Computed values

LAK on r2SCAN geometries run on amorphous ternary oxide containing gallium and zinc in a mole ratio of 2 to 1, O atom (bonded to 2 Ga and 1 Zn; to 3 Ga and 1 Zn without the defect; 2.61 Å from the defect) at an O vacancy holding one H (charge +1; as H on metal; the missing O was bonded to 2 Ga and 1 Zn; nearest metals Ga at 1.7 Å, Zn at 2.0 Å, Ga at 2.5 Å, Zn at 2.9 Å and Ga at 3.1 Å) (remark: such values missed their lab check; a learned potential made the glass; includes a lasting rearrangement of the glass) finished: oxygen-17 quadrupolar coupling C_Q = 5.26 MHz
LAK on r2SCAN geometries run on a-In–Ga–Zn–O with cation ratio In:Ga:Zn = 2:1:2, O atom (bonded to 1 In, 1 Ga and 1 Zn; 3.25 Å from the defect) at an O vacancy with one H 2.2 Å away (charge -1; as H on metal; the missing O was bonded to 3 In and 1 Ga; the metals nearest to the vacant site are Ga at 1.6 Å, In at 2.2 Å, In at 2.5 Å, In at 2.5 Å and Ga at 3.4 Å) (remark: such values missed their lab check; a learned potential made the glass; it may ionize in a larger cell; metals trap two of the electrons, and in HSE06 such forms are almost never as stable as charge +1) finished: oxygen-17 quadrupolar coupling C_Q = 4.71 MHz
HSE06 on r2SCAN geometries run on amorphous ternary oxide containing gallium and zinc in a mole ratio of 1 to 1, O atom (bonded to 4 Zn; 3.75 Å from the defect) at an O vacancy (charge +2; the missing O was bonded to 1 Ga and 3 Zn; nearest metals Ga at 2.1 Å, Zn at 2.2 Å, Zn at 2.3 Å, Zn at 2.4 Å and Zn at 3.7 Å) (remark: such values missed their lab check; a learned potential made the glass; the sign means little, as η is near 1) finished: oxygen-17 quadrupolar coupling C_Q = 2.33 MHz
r²SCAN run on amorphous ternary oxide containing indium and gallium in a mole ratio of 1 to 2, O atom (bonded to 1 In and 2 Ga at 1.87 to 2.13 Å), non-defective cell, melt-quench realization 7 (remark: such values missed their lab check; a learned potential made the glass) finished: oxygen-17 quadrupolar coupling C_Q = 3.04 MHz, EFG tensor asymmetry = 0.76
HSE06 on r2SCAN geometries run on a-In–Ga–Zn–O with cation ratio In:Ga:Zn = 10:1:1, O atom (bonded to 3 In; 3.14 Å from the defect) at an O vacancy holding two H (charge +2; as one H on metal and a hydroxyl; the missing O was bonded to 2 Ga and 1 Zn; nearest metals Ga at 1.8 Å, Zn at 1.9 Å, Ga at 2.8 Å, Ga at 3.2 Å and In at 3.5 Å) (remark: such values missed their lab check; a learned potential made the glass; the sign means little, as η is near 1) finished: oxygen-17 quadrupolar coupling C_Q = 4.62 MHz
HSE06 on r2SCAN geometries run on a-In–Ga–Zn–O with cation ratio In:Ga:Zn = 1:4:1, O atom (bonded to 1 In, 2 Ga and 1 Zn at 1.82 to 2.52 Å), non-defective cell, melt-quench realization 4 (remark: such values missed their lab check; a learned potential made the glass; the sign means little, as η is near 1) finished: oxygen-17 quadrupolar coupling C_Q = 4.31 MHz
HSE06 on r2SCAN geometries run on a-In–Ga–Zn–O with cation ratio In:Ga:Zn = 3:1:1, O atom (bonded to 2 In and 2 Zn; 3.52 Å from the defect) at an O vacancy (charge +2; the missing O was bonded to 2 In and 2 Zn; nearest metals Zn at 2.1 Å, In at 2.2 Å, In at 2.4 Å, Zn at 3.1 Å and In at 3.8 Å) (remark: such values missed their lab check; a learned potential made the glass) finished: oxygen-17 quadrupolar coupling C_Q = 4.35 MHz
r²SCAN run on amorphous ternary oxide containing indium and zinc in a mole ratio of 2 to 1, O atom (bonded to 3 In; 2.78 Å from the defect) at an O vacancy holding one H (charge +1; as H on metal; the missing O was bonded to 3 In and 1 Zn; nearest metals In at 1.9 Å, In at 2.3 Å, In at 2.3 Å, Zn at 2.7 Å and In at 3.3 Å) (remark: such values missed their lab check; a learned potential made the glass) finished: oxygen-17 quadrupolar coupling C_Q = 5.19 MHz, EFG tensor asymmetry = 0.69
HSE06 on r2SCAN geometries run on amorphous ternary oxide containing gallium and zinc in a mole ratio of 5 to 1, O atom (bonded to 3 Ga; 2.65 Å from the defect) at an O vacancy with one H 2.9 Å away (charge -1; as H on metal; the missing O was bonded to 3 Ga; the metals nearest to the vacant site are Ga at 1.5 Å, Ga at 1.6 Å, Ga at 2.1 Å, Ga at 3.1 Å and Ga at 3.5 Å) (remark: such values missed their lab check; a learned potential made the glass; metals trap two of the electrons) finished: oxygen-17 quadrupolar coupling C_Q = 6.52 MHz
r²SCAN run on amorphous ternary oxide containing indium and gallium in a mole ratio of 1 to 1, O atom (bonded to 4 In; 2.91 Å from the defect) at an O vacancy with one H 2.6 Å away (charge -1; as H on metal; the missing O was bonded to 2 In and 1 Ga; the metals nearest to the vacant site are Ga at 1.6 Å, In at 1.9 Å, In at 2.0 Å, Ga at 3.6 Å and In at 3.7 Å) (remark: such values missed their lab check; a learned potential made the glass; metals trap two of the electrons, and in HSE06 such forms are almost never as stable as charge +1) finished: oxygen-17 quadrupolar coupling C_Q = -3.74 MHz, EFG tensor asymmetry = 0.55
LAK on r2SCAN geometries run on amorphous Ga-Zn oxide (Ga:Zn = 1:2), O atom (bonded to 1 Ga and 3 Zn; to 1 Ga and 2 Zn without the defect; 3.33 Å from the defect) at an O vacancy holding one H (charge -1; as H on metal; the missing O was bonded to 1 Ga and 2 Zn; nearest metals Zn at 1.5 Å, Ga at 1.6 Å, Zn at 1.9 Å, Ga at 3.2 Å and Zn at 3.2 Å) (remark: such values missed their lab check; a learned potential made the glass; metals trap two of the electrons, and in HSE06 such forms are almost never as stable as charge +1) finished: oxygen-17 quadrupolar coupling C_Q = 2.83 MHz
r²SCAN run on a-In–Ga–Zn–O with cation ratio In:Ga:Zn = 1:3:2, O atom (bonded to 1 In, 2 Ga and 1 Zn; to 1 In and 2 Ga without the defect; 3.09 Å from the defect) at an O vacancy with one H 2.2 Å away (charge -1; as H on metal; the missing O was bonded to 3 Ga; the metals nearest to the vacant site are Ga at 1.6 Å, Ga at 1.6 Å, Ga at 2.5 Å, Ga at 3.2 Å and Ga at 3.3 Å) (remark: such values missed their lab check; a learned potential made the glass; metals trap two of the electrons, and in HSE06 such forms are almost never as stable as charge +1) finished: oxygen-17 quadrupolar coupling C_Q = 3.76 MHz, EFG tensor asymmetry = 0.35